Calculated properties

Formula & Case & Functional & Distance between N and its 6 nearest Mg neighbours [Å] & Radial force constant kr between N and each of its 6 nearest Mg neighbours [eV/Å²] \\
\hline
periclase (MgO) & substitutional nitrogen on the oxygen site, defect charge of -1 & r²SCAN & 2.05 & 4.7 \\